Simulation summary

Q: What does DFT (r2SCAN) give for Ti9GeS16 (C2/m)?
A: The net magnetic moment is 0.00 μB/atom.

Task: estimate the DFT (r2SCAN) result for Sc3V6C8 (2-1-12) (P-31m, No. 162).
Answer: work function 3.84 eV

Q: What does r2SCAN+rVV10 give for MgAl2ON2HF (P-3m1, No. 164)?
A: The shear modulus is 33 GPa and the Young's modulus is 86 GPa.

Task: estimate the DFT (r2SCAN) result for indium borate (11-28) (P-31c, No. 163).
Answer: surface energy 1.11 J/m2

Task: estimate the DFT (r2SCAN) result for SrLaCuTiO6 (41-1) (P2/c, No. 13).
Answer: work function 5.82 eV

Q: What does DFT (r2SCAN) give for LaRhGe2 (Cmcm, No. 63)?
A: The shear modulus is 43 GPa and the Young's modulus is 114 GPa.

Q: What does r2SCAN, against HSE06's band edges give for the K(i) defect in orthorhombic lanthanum yttrium oxide (Pnma, No. 62)?
A: The defect's donor level, below the conduction-band bottom is 1.27 eV, the defect's acceptor level, above the valence-band top is 5.04 eV and the defect's deepest level, from the nearer band edge is 1.27 eV.

Q: What does DFT (r2SCAN) give for Hf9Ta7N24 (110) (P2, No. 3)?
A: The surface energy is 1.68 J/m2.